Computed values

1. single N atom on a freestanding h-BN monolayer with one B vacancy, permeation TS: r2SCAN+rVV10 (remark: changing places with one of the sheet's atoms may be far easier) distance from the centre plane of the sheet 0.00 Å, AIM atomic charge q(N) -0.09 e, magnetic moment in the PAW sphere of N 0.00 μB, shortest distance from the guest N to the sheet's N 1.42 Å, largest sheet-atom displacement 0.34 Å, energy penalty for distortion of the host sheet 0.70 eV
2. one Ru atom on free-standing monolayer h-BN with a single B vacancy, at 4% biaxial tension, where it lands: r2SCAN+rVV10 (remark: this method missed its lab check) absolute out-of-plane displacement from the sheet mid-plane 0.96 Å
3. lone Ag atom on a free-standing graphene membrane with a 21.8° tilt grain boundary consisting of pentagons and heptagons, adatom at its binding site: r2SCAN+rVV10 (remark: this method missed its lab check) absolute out-of-plane displacement from the sheet mid-plane 2.47 Å
4. one Ne atom on free-standing graphene with a 21.8° tilt boundary of pentagons and heptagons, at the bottom of the physisorption potential well: r2SCAN+rVV10 distance from the centre plane of the sheet 2.91 Å, lateral separation from the defect centre 0.15 Å, AIM atomic charge q(Ne) -0.01 e, shortest distance between the guest Ne and the C atoms of the sheet 3.24 Å, largest sheet-atom displacement 0.03 Å, total magnetic moment 0.00 μB
5. single K atom on freestanding 1H-MoS2 monolayer with an S divacancy formed by removing the top and bottom S atoms of one column, at the top of the penetration barrier: r2SCAN+rVV10 absolute out-of-plane displacement from the sheet mid-plane 0.00 Å, Bader partial charge of potassium 0.57 e, K magnetic moment (Hirshfeld) 0.02 μB, net spin moment 1 μB, shortest K-Mo distance 2.49 Å, shortest K-S distance 3.10 Å
6. single Ru atom on unsupported graphene with one V_C point defect, adatom at its binding site: r2SCAN+rVV10 (remark: this method missed its lab check) absolute out-of-plane displacement from the sheet mid-plane 1.30 Å
7. one Pd atom on free-standing monolayer 1T-HfSe2 with two Se vacancies, one in each face and as close as they can be, at the transition state for passing through: r2SCAN+rVV10 absolute out-of-plane displacement from the sheet mid-plane 0.23 Å, Bader partial charge of palladium -0.89 e, Pd magnetic moment (Hirshfeld) 0.01 μB, net spin moment 0 μB, shortest Pd-Hf distance 2.53 Å, structural deformation energy of the sheet 0.32 eV
8. one Cr atom on free-standing monolayer 1T-PtS2 with two S vacancies, one in each face and as close as they can be, at its deepest site: r2SCAN+rVV10 (remark: a lower state that displaces an atom of the sheet isn't counted) absolute out-of-plane displacement from the sheet mid-plane 0.81 Å, Bader partial charge of chromium 1.28 e, Cr magnetic moment (Hirshfeld) 2.40 μB, net spin moment 2 μB, shortest Cr-S distance 2.21 Å, shortest Cr-Pt distance 2.55 Å
9. one Re atom on free-standing monolayer h-BN with a six-atom hole (one ring) whose 6 rim atoms each carry one H, at the transition state for passing through: r2SCAN+rVV10 (remark: the path didn't fully converge) absolute out-of-plane displacement from the sheet mid-plane 1.00 Å, Bader partial charge of rhenium 0.32 e, Re magnetic moment (Hirshfeld) 4.33 μB, net spin moment 5 μB, shortest Re-H distance 1.77 Å, shortest Re-B distance 2.17 Å
10. single Ru atom on freestanding 1T-HfSe2 monolayer with two Se vacancies at nearest sites on opposite faces, at the top of the penetration barrier: r2SCAN+rVV10 absolute out-of-plane displacement from the sheet mid-plane 0.44 Å, Bader partial charge of ruthenium -0.73 e, Ru magnetic moment (Hirshfeld) 0.00 μB, net spin moment 0 μB, shortest Ru-Hf distance 2.35 Å, shortest Ru-Se distance 2.57 Å
11. single Rh atom on suspended pristine single-layer 1H-MoS2, 6% biaxial tension applied, at the site of strongest binding: r2SCAN+rVV10 absolute out-of-plane displacement from the sheet mid-plane 0.00 Å, Bader partial charge of rhodium 0.17 e, Rh magnetic moment (Hirshfeld) 0.07 μB, net spin moment 1 μB, shortest Rh-S distance 2.29 Å, shortest Rh-Mo distance 2.45 Å
12. single Pb atom on freestanding graphene with a divacancy reconstructed into three pentagons and three heptagons, at the top of the penetration barrier: r2SCAN+rVV10 absolute out-of-plane displacement from the sheet mid-plane 0.06 Å, Bader partial charge of lead 1.23 e, Pb magnetic moment (Hirshfeld) 0.00 μB, net spin moment 0 μB, shortest Pb-C distance 2.00 Å, structural deformation energy of the sheet 9.55 eV